With r2SCAN, we obtain for D1a Ni₄W (remark: not checked against measurements) a W s-state weight in the summed PDOS at EF of 1 %, a W p contribution to the projected density of states at the Fermi level of 1 %, a PDOS_W-d(EF)/ΣPDOS(EF) of 14 %, a Ni s-state weight in the summed PDOS at EF of 9 %, a Ni p contribution to the projected density of states at the Fermi level of 4 % and a PDOS_Ni-d(EF)/ΣPDOS(EF) of 72 %.